When a (100) slab of NaPdTl2F6 in I4/mmm (11.9 Å film) is calculated with r2SCAN, the electron work function is 5.53 eV.